First-principles data

GGA-PBEsol predicts that AsNiO3 (space group R-3c) (remark: not the ground state) has a net moment of 0.23 μB per atom.

GGA-PBEsol gives NaCu3O2 (space group R-3m) a bulk modulus of 75 GPa.

LDA predicts that a sheet of Sc2Sn2S5 (on the lattice of Sc2Ge2S5) has a calculated band gap of 0.00 eV.

HSE gives cinnabar mercuric telluride (+0.5% isotropic strain within the (0001) plane) a calculated band gap of 1.21 eV. Experimentally, unstrained HgTe (phase not stated) has a band gap of 0.0 eV (zero-gap material).

GGA-PBE predicts that MgRuP2 (space group R3m) has a lattice constant a of 3.823 Å, a lattice constant c of 19.73 Å, a density of 3.736 g/cm³ and a mean distance to the nearest neighbour of 2.318 Å.

PET-OMat-S (machine-learned potential) predicts that 4H-SiC (space group P63mc) (+1.5% biaxial strain in the (0001) plane, other dimensions held) has a lowest optical phonon at the zone centre (negative if imaginary) of 191.9 cm⁻¹.

GGA-PBEsol predicts that PbMgSeTe (space group P3m1) (at 3 GPa) has a change in volume of -8.062 %.

HSE06@PBE gives HfSnS4 (space group P-3m1) (+0.5% uniaxial deformation along [11-20]) a calculated band gap of 1.80 eV.